formula; symmetry; case; observed; functional; result
IrCo3Si4; R3, No. 146; -; -; SevenNet-0 (machine-learned potential); "elastic constant C44 76.07 GPa; Poisson's ratio (Hill average) 0.346; longitudinal speed of sound in a polycrystal 5.908 km/s; transverse speed of sound in a polycrystal 2.865 km/s; elastic Debye temperature 422.6 K"
wurtzite cadmium telluride; -; -; "CdTe (F-43m): longitudinal speed of sound 3.08 km/s, Debye temperature 160 K (calorimetric, limit T to 0 K); CdTe (zincblende, F-43m): Poisson's ratio 0.41, transverse speed of sound 1.7 km/s (300 K)"; PET-OMAD-S+D3(BJ) (machine-learned potential); "elastic constant C44 11.12 GPa; Poisson's ratio (Hill average) 0.372; longitudinal speed of sound in a polycrystal 3.185 km/s; transverse speed of sound in a polycrystal 1.438 km/s; elastic Debye temperature 150.6 K"
Ru8GeSi7; R3; -; -; SevenNet-l3i5 (machine-learned potential); "elastic constant C44 48.61 GPa; Poisson's ratio (Hill average) 0.311; longitudinal speed of sound in a polycrystal 4.898 km/s; transverse speed of sound in a polycrystal 2.563 km/s; elastic Debye temperature 358.1 K"
BeCdSi2P4; I-4; -; -; PET-OMat-S (machine-learned potential); "elastic constant C44 64.84 GPa; Poisson's ratio (Hill average) 0.247; longitudinal speed of sound in a polycrystal 6.760 km/s; transverse speed of sound in a polycrystal 3.917 km/s; elastic Debye temperature 483.6 K"
ordered AlP0.8As0.2; R3m, No. 160; -; -; SevenNet-l3i5+D3(BJ) (machine-learned potential); elastic constant C44 33.82 GPa
ordered InP0.25As0.75; P3m1, No. 156; -; -; SevenNet-0 (machine-learned potential); "elastic constant C44 16.59 GPa; Poisson's ratio (Hill average) 0.316; Vickers hardness (empirical estimate) 2.780 GPa; longitudinal speed of sound in a polycrystal 3.635 km/s; transverse speed of sound in a polycrystal 1.887 km/s; elastic Debye temperature 205.3 K"
LiRhAl2; Fm-3m, No. 225; with the lattice vectors of LiRhGa2; -; DFT-PBEsol; "elastic constant C44 103.3 GPa; Poisson's ratio (Hill average) 0.284; longitudinal speed of sound in a polycrystal 6.472 km/s; transverse speed of sound in a polycrystal 3.555 km/s; elastic Debye temperature 496.3 K"
In2GaP2As; P3m1; -; -; DFT-PBEsol; "elastic constant C44 29.31 GPa; Poisson's ratio (Hill average) 0.283; Vickers hardness (empirical estimate) 5.037 GPa; longitudinal speed of sound in a polycrystal 4.732 km/s; transverse speed of sound in a polycrystal 2.602 km/s; elastic Debye temperature 297.3 K"
ordered MgGe0.5Sn0.5O3; R3, No. 146; -; -; rigid-ion Morse (force field); "elastic constant C44 57.77 GPa; Poisson's ratio (Hill average) 0.294; longitudinal speed of sound in a polycrystal 7.188 km/s; transverse speed of sound in a polycrystal 3.885 km/s; elastic Debye temperature 586.5 K"
RbLaZr2S6; P4/mmm; -; -; SevenNet-l3i5 (machine-learned potential); "elastic constant C44 20.36 GPa; Poisson's ratio (Hill average) 0.323; longitudinal speed of sound in a polycrystal 5.423 km/s; transverse speed of sound in a polycrystal 2.772 km/s; elastic Debye temperature 315.5 K"
ZnSnN2; P3m1; -; -; DFT-PBEsol; "elastic constant C44 48.66 GPa; Poisson's ratio (Hill average) 0.313; longitudinal speed of sound in a polycrystal 5.829 km/s; transverse speed of sound in a polycrystal 3.040 km/s; elastic Debye temperature 425.0 K"
Bi5PSe3Te3; P3m1; -; -; rVV10; "elastic constant C44 27.42 GPa; Poisson's ratio (Hill average) 0.262"